Calculated properties

Ag$_{2}$CuAl$_{4}$ (R3m, rhombohedral), (0001)-plane biaxial strain: -3%, cell clamped out of plane by r2SCAN → mean nearest-neighbor separation 2.658 angstrom, shortest center-to-vertex distance in the Ag coordination polyhedron 2.747 angstrom, longest Ag–neighbour distance in the first coordination sphere 2.804 angstrom
Mg$_{3}$Hg$_{4}$Se$_{2}$Te$_{5}$ (R3m, rhombohedral) by HSE06 → calculated min. direct gap 0.570 eV
CrPt$_{5}$ (P4/mmm, tetragonal) by LDA → density of states within about 0.2 eV of the Fermi energy 1.274 states/eV per atom, maximum atom-resolved spin moment 0.001 Bohr magnetons
Y$_{6}$PbGe$_{3}$Si$_{4}$ (P1, triclinic) by HSE06 → calculated E$_{gap}$ 0.0 eV
LaMn$_{2}$Sn$_{2}$ (I4/mmm, tetragonal) by PBEsol+U → density of states within about 0.2 eV of the Fermi energy 0.839 states/eV per atom, maximum atom-resolved spin moment 3.257 Bohr magnetons
ordered MgPbP$_{1.5}$As$_{0.5}$ (C2, monoclinic) by r2SCAN → conduction-band effective mass 0.08 mₑ
AgBi$_{2}$S$_{3}$Cl (P2$_{1}$/m, monoclinic), -1% isotropic strain within the (001) plane by PBEsol → conduction-band effective mass 0.33 mₑ
Ca$_{4}$Ir$_{2}$RuPtN$_{4}$ (Fmmm, orthorhombic) by r2SCAN → average volume per atom 17 Å3/atom